Computed values

- low-cristobalite SiO₂(101) (NH₂ coverage: 4.9 nm⁻²), band of the symmetric N-H stretch of NH2 bonded to Si (2 modes per cell) at the reacting site after the step N-H* + HfCl4 → N-HfCl3* + HCl, 1.6 nm² cell: r2SCAN+rVV10 (remark: such values missed their lab check in r2SCAN+rVV10; one of several forms of this termination; the product may have lower forms) lower end of the band's harmonic frequency range 3475 1/cm, harmonic wavenumber of the highest mode in the band 3488 1/cm